DFT results

GdVxTi1−xO3 (x = 0.875) [Pnma, no. 62], configurationally random alloy
functional: r2SCAN+U
V/N: 11.6 A^3/atom

monoclinic In3HfBr7 [Cm, no. 8]
functional: r2SCAN+rVV10
V/N: 34.5 A^3/atom